DFT results

## rhombohedral BTO [#160], Rh$_{Ba}$
r2SCAN results
remark: this charge state isn't settled
nearest-neighbour distance d$_{NN}$ of Rh (neighbour: O), charge +3: 1.89 Å
magnitude of the Rh displacement from its lattice site for defect charge +3: 1.02 Å